Computed values

| crystal | space group | method | magnetic moment [μB/atom] |
|---|---|---|---|
| Tl4RbBr5 | P3m1, No. 156 | r2SCAN | 0.0 |
| Sc4NiSi5 | Pmmn | PBE | 0.0 |
| ScTeCl | Pmmn, No. 59 | r2SCAN+rVV10 | 0.0 |
| Ca2Mn2CoSi3 | P4/nmm | r2SCAN | 0.0 |
| CuPtZr2 | Fm-3m, No. 225 | r2SCAN | 0.0 |
| antifluorite ReK2Cl6 | Fm-3m, No. 225 | HSE06 | 0.0 |
| Fe4LaRbAs4 | P4/mmm, No. 123 | r2SCAN | 0.0 |
| Rb2MnCl4F2 | I4/mmm | r2SCAN+rVV10 | 0.0 |